DFT results

ZrTa4C5 (I4/mmm) | optB88-vdW | density of states within about 0.2 eV of the Fermi level: 0.306 states/eV per atom
Ta2WMoP4 (P-6m2), (11-20) surface plane, 8.1 Å thick layer | r2SCAN+rVV10 | density of states within about 0.2 eV of the Fermi level: 0.813 states/eV per atom
AlNbC2 (R-3m) | r2SCAN+SOC | density of states within about 0.2 eV of the Fermi level: 0.153 states/eV per atom | mean Fermi velocity: 7.253 10⁵ m/s
VSn2S2Se4 (Cm), two-dimensional structure, thickness 1 layer | r2SCAN+D3(BJ) | density of states within about 0.2 eV of the Fermi level: 0.293 states/eV per atom | spin polarisation near the Fermi level: 77.75 % | largest spin moment on one atom: 1.277 μB
Nb2RuTe4 (C2/m), (110) surface, 10.6 Å film | GGA-PBEsol | density of states within about 0.2 eV of the Fermi level: 0.523 states/eV per atom
Hf3Si (Pm-3m), (111) surface plane, 9.7 Å thick layer | HSE06 | density of states within about 0.2 eV of the Fermi level: 0.779 states/eV per atom
Hf4Rh3Zn (I4/mmm) | r2SCAN+SOC | density of states within about 0.2 eV of the Fermi level: 0.558 states/eV per atom
TaPt (P4/mmm), (110) surface, 13.8 Å film | GGA-PBEsol | density of states within about 0.2 eV of the Fermi level: 0.784 states/eV per atom
Nb2MoGe6 (C222), (001) surface plane, 13.4 Å thick layer | GGA-PBEsol | density of states within about 0.2 eV of the Fermi level: 0.605 states/eV per atom
MnFe2Ge, (110)-oriented slab, thickness ≈ 8 Å | GGA-PBEsol | density of states within about 0.2 eV of the Fermi level: 0.893 states/eV per atom | spin polarisation near the Fermi level: -7.74 % | largest spin moment on one atom: 2.984 μB
Pt4Pd3 (Immm), (100) surface plane, 6.9 Å thick layer | GGA-PBEsol | density of states within about 0.2 eV of the Fermi level: 1.890 states/eV per atom
NbAu2Zn3 (P4/mmm), (101) surface, 8.3 Å film | WC (remark: doubtful) | density of states within about 0.2 eV of the Fermi level: 0.515 states/eV per atom
TaCo3 (P63/mmc) | GGA-PBEsol | density of states within about 0.2 eV of the Fermi level: 0.925 states/eV per atom
CuFeSb, (11-20) film, about 8 Å thick | GGA-PBEsol | density of states within about 0.2 eV of the Fermi level: 0.643 states/eV per atom | spin polarisation near the Fermi level: -21.04 % | largest spin moment on one atom: 2.850 μB
HfZrTaS6 (P312) | r2SCAN+SOC | density of states within about 0.2 eV of the Fermi level: 0.394 states/eV per atom
ScTiO (P4/nmm), (110) surface plane, 6.6 Å thick layer | LDA | density of states within about 0.2 eV of the Fermi level: 0.891 states/eV per atom
Ba2MgSn6 (P-3m1), (10-10) surface plane, 12.0 Å thick layer | r²SCAN (remark: doubtful) | density of states within about 0.2 eV of the Fermi level: 0.355 states/eV per atom
theta-CuGa2 | r²SCAN | density of states within about 0.2 eV of the Fermi level: 0.236 states/eV per atom | mean Fermi velocity: 11.84 10⁵ m/s
Hf2GaC (P63/mmc), (11-20) surface, 6.5 Å film | HSE06 | density of states within about 0.2 eV of the Fermi level: 0.478 states/eV per atom
IrPtSn4 (P4/mmm) | vdW-DF-cx | density of states within about 0.2 eV of the Fermi level: 0.243 states/eV per atom
D019 Co3Pt (P63/mmc), (0001) surface, 6.1 Å film | TASK (remark: doubtful) | density of states within about 0.2 eV of the Fermi level: 0.638 states/eV per atom | spin polarisation near the Fermi level: -70.20 %
Ti2NbC (C2/m) | GGA-PBEsol | density of states within about 0.2 eV of the Fermi level: 0.832 states/eV per atom | mean Fermi velocity: 3.147 10⁵ m/s | shear modulus (Hill average): 63.93 GPa | Young's modulus (Hill average): 169.2 GPa | Poisson's ratio (Hill average): 0.324 | longitudinal speed of sound in a polycrystal: 6.391 km/s
CaPt2Ga2 (P4/nmm), (100) surface plane, 6.1 Å thick layer | HISS+SOC | density of states within about 0.2 eV of the Fermi level: 0.221 states/eV per atom
Y2Hf2Ir3 (R-3m), (10-11) surface plane, 7.8 Å thick layer | r²SCAN | density of states within about 0.2 eV of the Fermi level: 0.741 states/eV per atom